Simulation summary

## CaPt2Si (Pnma)
r2SCAN results
enthalpy of formation: -1.0 eV per atom

## Tm2Os3Ga10 (P4/mbm)
r2SCAN results
5d orbital population per Tm atom (occupied states): 2.3
Tm 5d-band center vs. E_F (occupied states): -3.04 eV
5d orbital population per Os atom (occupied states): 7.1
Os 5d-band center vs. E_F (occupied states): -2.52 eV
4s orbital population per Ga atom (occupied states): 1.0
Ga 4s-band center vs. E_F (occupied states): -7.17 eV

## NbPdTe2 (P21/c)
r2SCAN+rVV10 results
first-neighbor distance r(Pd–Te): 2.62 angstrom
first-neighbor distance r(Nb–Te): 2.80 angstrom

## TaNb2In (Cmmm)
r2SCAN results
density of states at the Fermi energy including spin-orbit interaction: 0.85 per eV per atom

## Nd2CuScS5 (Cmc21)
r2SCAN results
avg. Bader charge (Nd): 1.95 e
avg. Bader charge (Cu): 0.47 e
avg. Bader charge (Sc): 1.83 e
avg. Bader charge (S): -1.24 e

## PtCrO2 (R-3m)
r2SCAN+U results
magnetic moment: 0.0 μB/atom

## YVPt2Sn2 (Pmn21)
HSE06 results
calculated energy gap: 0.8 eV

## Ni3TeO6 (R-3)
r2SCAN+U results
avg. Bader charge (Ni): 1.37 e
avg. Bader charge (Te): 3.41 e
avg. Bader charge (O): -1.25 e

## Rb3AuGe4 (Pmmn)
r2SCAN results
shear modulus G: 10.3 GPa
Young modulus: 26.3 GPa
ν: 0.28
calculated density: 4.64 g/cm3
inverse volume compressibility: 18.6 GPa
universal anisotropy index A^U: 1.8

## La2Ru3PtGe4 (P-4m2)
r2SCAN results
avg. Im ε_inter for λ from 800 to 2500 nm: 24

## RaGd2F8 (C2/m)
r2SCAN results
E above hull: 0.0 meV per atom
atomization energy per atom: 5.85 eV per atom
calculated density: 6.98 g/cm3
ΔH_f (incl. SOC): -4.344 eV per atom

## Sc6Bi2Sb3Te (C2/m)
r2SCAN+rVV10 results
avg. Im ε_inter for λ from 800 to 2500 nm: 10

## DyTmAg2Se4 (Cmm2)
r2SCAN results
remark: 4f levels left out
calculated energy gap: 1.4 eV

## MnP2O7 (P21/c)
r2SCAN+U results
calculated energy gap: 2.4 eV

## Mn3InSb5 (P6/mmm)
r2SCAN results
largest magnetic moment from the spin density integrated over an atomic sphere: 3.18 μB

## LaNiZn4 (P-6m2)
r2SCAN results
EFG tensor eigenvalue V_zz for La: 5.53 ×10²¹ V/m²
quadrupole asymmetry parameter for lanthanum: 0.00
magnitude of e²qQ/h at the La site: 27.5 MHz
highest La NQR frequency: 5.90 MHz
EFG tensor eigenvalue V_zz for Ni: -0.98 ×10²¹ V/m²
quadrupole asymmetry parameter for nickel: 0.00